Calculated properties

- aqueous conversion of [Ca(C2H7O7P2)(H2O)5]⁺ (distorted pentagonal bipyramidal, singlet, ligand bound by 2 phosphoryl O, protonated at alcohol O and phosphoryl O ×3) to [Ca(C2H7O7P2)(H2O)6]⁺ (capped trigonal prismatic, singlet, ligand bound by 1 phosphoryl O, protonated at alcohol O and phosphoryl O ×3), balanced by liquid water; ligand, in any protonation state: 1-hydroxyethane-1,1-diphosphonate: r²SCAN-D4/SMD//B3LYP-D4 with no outer waters (remark: not checked against measurements) standard free energy change ΔG° at 25 °C 8.5 kJ mol⁻¹
- Mg substituting for one Ti atom at a depth of 0.4 Å in Si/Ti-terminated TiSi(210), b < c < a setting: BEEF-vdW on rescaled rev-vdW-DF2 geometries (remark: the same calculation in rev-vdW-DF2 missed its lab check on pure metals) Mg-for-Ti substitution energy vs. solid magnesium and titanium 0.89 eV, E_seg (vs. equivalent site 5.1 Å deep, negative when this site is preferred) -1.46 eV
- single interstitial Ta atom in a-W₆₄B₂₀N₁₆, relaxation started from the biggest holes in the network, averaged over sites: RPBE on r²SCAN geometries (remark: the same calculation in r2SCAN missed its lab check; a learned potential made the glass; other atoms move most in some hops; single hops understate the barrier to diffusion) energy barrier of the most facile single hop 2.16 eV, E_sol(TS) of the lowest-barrier hop, ref. bulk Ta 2.61 eV
- cubic Pt [Fm3̄m], Fe solute atom at the (111) surface, surface: vicinal (332) (unreconstructed), step: B (close-packed, triangular microfacet), terrace width: 12.8 Å, line density: 1 Fe/8.3 Å of step, site: substitutional Fe_Pt (top layer, mid-terrace): PBEsol perpendicular distance d⊥ above the bulk-terminated terrace -0.14 Å, minimum Fe-Pt distance 2.64 Å
- SiOₓ (amorphous, x = 1.5, cell formula Si₄₄O₆₆), one Ar atom, most stable site in a single supercell, center 3.36 Å from the nearest unperturbed host atom, shortest guest–host distance d(Ar–O) = 3.38 Å: rev-vdW-DF2 on r²SCAN+rVV10 geometries (remark: not checked against measurements; the glass is a bond-switching model) incorporation energy relative to the isolated gas species (negative if bound) -0.28 eV
- HfS2 (P-3m1) with Nb on 11.1% of the Hf sites (1.7×10²¹ cm⁻³), bulk layered crystal, periodic array of neutral dopants, at the undoped r2SCAN+rVV10 lattice, no spin-orbit coupling: r²SCAN on r²SCAN+rVV10 geometries (remark: not checked against measurements; its carriers are neither clearly free nor bound) calculated mean energy of the lowest majority-channel Nb d in-gap level relative to the valence band top 1.01 eV, calculated bottom of the lowest majority-spin Nb d level in the gap (above the valence band edge) 0.79 eV, calculated top of the lowest Nb d in-gap level, majority spin, above the VBM 1.27 eV, occupancy of the lowest-lying majority-spin Nb d gap state 49 %, share on Nb of the lowest majority-spin Nb d level in the gap 59 %
- Ti2AlC [P63/mmc], Fe on Al's site: RPBE on r²SCAN geometries (remark: not checked against measurements) dissolution energy of Fe with elemental bulk Fe and Al as reference states 1.87 eV
- Os on Pd's site in free-standing monolayer PdSe2 (pentagonal): dielectric-dependent range-separated hybrid r²SCAN (remark: such values missed their lab check) (1+/0) CTL above the VBM 0.29 eV, (1+/0) CTL below the CBM 2.51 eV, absolute (+1/0) transition level (vacuum level = 0) -6.01 eV, (0/1-) CTL above the VBM 1.96 eV, (0/1-) CTL below the CBM 0.85 eV, absolute (0/-1) transition level (vacuum level = 0) -4.34 eV
- orthorhombic ZrSi₂ [Cmcm], Nb_Zr center: r2SCAN (remark: not checked against measurements) dissolution energy of Nb with elemental bulk Nb and Zr as reference states 1.01 eV
- bilayer of a-HfO₂ on top of a-In₂O₃, added N atom (bonded to 2 In at 2.05 to 2.08 Å and 2 Hf at 2.08 to 2.16 Å; 0.2 Å into the amorphous In2O3 from the interface) at an O vacancy with 2 N in place of 2 O beside it (charge +5; spin moment 1 μB; 0.7 Å into the amorphous In2O3 from the interface) in a stack: HSE06 (remark: one small model of the interface; includes a wider rearrangement of the stack; an unsure alignment; atoms move off their sites; the defect has rebonded away from its first site) IAO-derived net atomic charge q(N) in the ground state -0.92 e
- adsorbate-free wurtzite-structure ZnO(101̄0), ordered monolayer of the thiol C11H25NS (R-SH → RS* + H*, R = 11-aminoundecyl, H* on a surface anion), coverage 2.98 molecules nm⁻², 1 per surface cell: r²SCAN+rVV10 on rev-vdW-DF2 geometries (remark: not checked against measurements) grafting energy per molecule from the vapour onto the ungrafted surface (favourable when negative) -3.04 eV
- P63mc ZnO containing 2.6×10²¹ cm⁻³ of P_Zn substitutional defects (6.25% of Zn sites), periodic array of neutral dopants, undoped r2SCAN lattice, site symmetry m, no SOC: TASK on r²SCAN geometries (remark: the same calculation in HSE06 missed its lab check) Burstein–Moss shift of the undoped host at the same electron concentration in the rigid-band approximation 1.948 eV, rigid-band electron optical effective mass of the undoped host at equal carrier density 0.559 m0, rigid-band unscreened plasma energy of the pristine host at equal electron density 2.55 eV
- wurtzite InN [P6₃mc], Ba_In center, Δμi = 0 for all elements, relative to the elemental phases: HSE06 (remark: an unsure finite-size correction; not checked against measurements) defect formation enthalpy with the Fermi energy at midgap 1.49 eV, q minimizing the formation energy E_f(q) at EF = Eg/2 above the VBM 0.00 e, charge-state 0 formation energy (EF at the VB maximum) 1.49 eV, charge-state -1 formation energy (EF at the VB maximum) 2.08 eV
- bare β-Ga2O3(010), ordered monolayer of C6H6O (R-OH → RO* + H*, R = phenyl, H* on a surface anion), 2.91 molecules per nm², 2 per cell: r²SCAN+rVV10 on rev-vdW-DF2 geometries (remark: not checked against measurements; the uncoated surface has a lower, rebuilt form) grafting energy per molecule from the vapour onto the ungrafted surface (favourable when negative) -2.52 eV
- ferroelectric orthorhombic HfO₂, Al_Hf–F_O pair, charge +1, spin 1/2, on the O site with 3 Hf at a mean 2.10 Å, about C1 symmetry, nucleus: Hf with 7 O at 2.01 to 2.55 Å, 2.55 Å from the atom with the most spin: HSE06 (remark: a lower, rearranged state exists; the electron may be partly the host's own) atomic spin population (Voronoi partitioning) -0.001 electrons, integrated d spin density inside the atomic PAW sphere -0.003 electrons
- a-In–Ga–Zn–O with cation ratio In:Ga:Zn = 2:3:1, In atom (bonded to 5 O at 2.07 to 2.33 Å), quenched, defect-free, sample ID 7: HSE06 on r²SCAN geometries (remark: such values missed their lab check, which had only other elements; a learned potential made the glass; the sign means little, as η is near 1) ¹¹⁵In nuclear quadrupole coupling constant (C_Q) 214 MHz
- cubic ZnS [F4̄3m], N_S at the S core of the 30° Shockley partial dislocation, Burgers vector 1/6⟨112⟩, line along ⟨110⟩, glide plane (111), core structure: glide set, unreconstructed, one defect per 15.2 Å of line: HSE06 on r²SCAN geometries (remark: not checked against measurements; includes the potential of a charged line, which depends on the cell) +1/0 charge-state transition energy at the dislocation core, referenced to the bulk valence band edge 1.94 eV, 0/-1 charge-state transition energy at the dislocation core, referenced to the bulk valence band edge 2.01 eV
- a 3-atom Fe cluster on Si(100)-(2×1), with one H on each dimer atom, lowest form found, including any reaction with the surface: r²SCAN+rVV10 (remark: an atom lies within the surface; it reacts with the surface, and a lower structure may well be missing) shortest Fe-Fe internuclear distance in the cluster 2.46 Å, min. distance to a surface silicon atom 2.21 Å, ms of the cluster (Hirshfeld, net) 6.0 Bohr magnetons, E_adh (vs. isolated cluster at its as-adsorbed geometry, positive if bound) 7.00 eV
- unmodified ruthenium (0001), ordered monolayer of the phosphonic acid C18H39O3P (R-PO(OH)2 → RPO3H* + ½ H2, R = octadecyl): rev-vdW-DF2 (remark: this kind of calculation missed its lab check) most stable coverage by energy per molecule (among 3.17, 3.97 and 4.54) 4.54 molecules/nm²
- an interstitial N2 molecule in amorphous In-Ga-Zn oxide (In:Ga:Zn = 10:1:1): HISS (remark: a learned potential made the glass; not checked against measurements; a lower hop is often missed; one hop doesn't show how mobile it is) σ(min. single-hop Ea) over void-adjacent sites (N₂ migration, q = 0) 0.74 eV
- surface reaction Si₃H₈(ads) + I(ads) → SiH₃SiH₂SiH₂(ads) + HI(ads) on Si-terminated HfSi(210) (lattice parameters b < c < a): optB88-vdW//rev-vdW-DF2 (remark: the same calculation in rev-vdW-DF2 missed its lab check; an adsorbate has partly split) transition-state energy relative to the separately adsorbed reactants 1.18 eV
- TS1 for aqueous NH₃-assisted Si–O hydrolysis of the SiO₂ model cluster Si(OSiH₃)(OH)F-OSiH₃, 3 further explicit waters, etchant at 1 mol/L, associative path; at this point: Si-O forms and H transfer: ωB97M-V/SMD//B3LYP-D4 Wiberg bond index of the Si–O bond to the leaving group 0.71, IAO partial charge of the central Si 1.94 e, IAO charge on the leaving O -1.02 e, forming-bond Si–O Wiberg index 0.20
- gallium zinc oxide (amorphous, 5 Ga per 1 Zn), O atom (bonded to 2 Ga and 1 Zn; 2.94 Å from the defect) at an O vacancy holding two H (charge +2; as one H on metal and a hydroxyl; the missing O was bonded to 3 Ga; nearest metals Ga at 1.9 Å, Ga at 2.0 Å, Ga at 2.1 Å, Zn at 3.0 Å and Ga at 3.1 Å): r2SCAN (remark: such values missed their lab check; a learned potential made the glass) ¹⁷O quadrupolar coupling constant C_Q 5.89 MHz, asymmetry parameter η of the electric field gradient tensor 0.42
- 4H-SiC [P63mc], Ga on Si's site next to Ga on Si's site, in its lowest form at each charge: HSE06 (remark: not checked against measurements) lowest eigenvalue of the elastic dipole tensor in charge state -1, with the Fermi level at the VBM (positive for lattice expansion) 4.1 eV, median eigenvalue of Pij for q = -1 and EF = Ev (positive = lattice expansion) 15.3 eV, maximum eigenvalue of the elastic dipole tensor Pij for q = -1 and EF = E_VBM (positive = expansive) 19.1 eV
- pristine (110) face of NiAl, ordered monolayer of C6H6O (R-OH → RO* + ½ H2, R = phenyl), coverage 4.33 molecules nm⁻², 2 per surface cell: r²SCAN+rVV10 on rev-vdW-DF2 geometries (remark: this kind of calculation missed its lab check; such changes were mostly too negative) ΔΦ -1.45 eV
- a-In–Ga–Zn–O with cation ratio In:Ga:Zn = 3:1:1, O atom (bonded to 1 In, 1 Ga and 2 Zn; 3.42 Å from the defect) at an O vacancy (charge 0; the missing O was bonded to 2 In and 2 Zn; nearest metals In at 1.6 Å, In at 1.8 Å, Zn at 2.3 Å, Zn at 2.5 Å and Zn at 3.2 Å): r2SCAN (remark: such values missed their lab check; a learned potential made the glass; includes a lasting rearrangement of the glass) ¹⁷O quadrupolar coupling constant C_Q -2.64 MHz, asymmetry parameter η of the electric field gradient tensor 0.81
- wurtzite ZnS with 16.7% Mg on the cation sublattice, cell and ions relaxed to zero stress, one Zn₄₀Mg₈S₄₈ SQS cell, single ferroelectric domain: r2SCAN (remark: not checked against measurements) piezoelectric tensor component e33 0.25 C/m2, piezoelectric tensor component e31 -0.17 C/m2, piezoelectric tensor component e15 -0.13 C/m2, effective piezoelectric stress coefficient e31,f of a clamped film -0.25 C/m2
- one C atom on the otherwise adsorbate-free, distorted (100) surface of cubic TaN: RPBE (remark: the same calculation in r2SCAN+rVV10 missed its lab check on barriers; the adatom is metastable, as it's lower once it enters or rearranges the surface; it may sink or react before it hops; a soft, vacancy-free slab, unlike the real crystal) lowest hopping diffusion barrier 2.299 eV, Ea for hopping along the second-fastest diffusion direction 2.306 eV
- diamond (C), N_C–Sn_C pair, charge +1, atom: C with 1 N at 1.51 Å and 3 C at 1.51 to 1.57 Å, 1.5 Å from the defect: PBEsol ΔSCF on r²SCAN geometries (remark: such values missed their lab check; one k-point can split like atoms by about 0.3 eV) C 1s core-electron binding energy shift (ΔCEBE) relative to the pristine lattice 2.19 eV
- Ir(111) (clean), gain peak (mostly the scissor of CH2 bonded to two C) in the infrared difference spectrum (after less before, reacting groups only, field normal to the surface, 20 cm-1 line width) of the step Ru(EtCp)2 → C14H17Ru* + H* (Ru(EtCp)2 dissociates at a C-H bond of an ethyl's CH3), cell area 1.0 nm²: r²SCAN+rVV10 (remark: not checked against measurements; the product may have lower forms) IR intensity gain per cell, expressed as a single line of equal peak height 1.6 km/mol
- reaction Cu(hfac)(cod)* → Cu(cod)* + hfac* on Al-terminated θ-CuAl2(001) precovered with 1.6 CH3CH(CH2)CH3 per nm², 1.83 nm² cell, cod: 1,5-cyclooctadiene, hfac: hexafluoroacetylacetonate: harmonic transition-state theory on r²SCAN+rVV10//rev-vdW-DF2 (remark: the same calculation in rev-vdW-DF2 missed its lab check on clean surfaces' barriers; the surface itself rearranges; an adsorbed state may be short-lived; it may split as it lands; the layer has a lower arrangement that the search missed; the layer rearranges into a lower form than its reference; no saddle was found on the path; may be too fast, as any rise to the separated fragments isn't counted) 200 °C forward rate constant, log10(k/s⁻¹) 10.9, 300 °C forward rate constant, log10(k/s⁻¹) 11.3, 400 °C forward rate constant, log10(k/s⁻¹) 11.7
- α-quartz GeO₂, Hf_Ge–P_Ge pair, most stable geometry for each charge state: HSE06 (remark: not checked against measurements) shift of the defect formation energy on -1.5% hydrostatic volume change, q = +1, Fermi level pinned at the valence band maximum 32 meV, shift of the defect formation energy on +1.5% hydrostatic volume change, q = +1, Fermi level pinned at the valence band maximum -33 meV, change in defect formation energy at -2% biaxial strain in the (001) plane for charge state +1, with the Fermi level at the VBM 80 meV, change in defect formation energy at +2% biaxial strain in the (001) plane for charge state +1, with the Fermi level at the VBM -61 meV, formation enthalpy change of the defect in charge state +1 with uniaxial loading along [100] to -1% strain, preferred orientation, Fermi energy at the valence-band edge -36 meV, formation enthalpy change of the defect in charge state +1 with uniaxial loading along [100] to +1% strain, preferred orientation, Fermi energy at the valence-band edge -41 meV